DFT results

Calculations on L11 PtCu in R-3m with DFT-PBE yield a lattice parameter a of 2.733 angstrom, a c lattice constant of 12.94 angstrom, a density of 15.38 g/cm^3, an average nearest-neighbour interatomic distance of 2.673 angstrom and a min. internuclear distance of 2.673 angstrom. In experiments on it, a = 2.7, c = 12.9 Å (L1_1 (rhombohedral, ordered)). In experiments on PtCu (hongshiite, R-3m), the density is 15.75 g/cm³.

With SevenNet-l3i5 (machine-learned potential), we obtain for MnS2 in Pa-3 an average volume per atom of 14 Å^3/atom.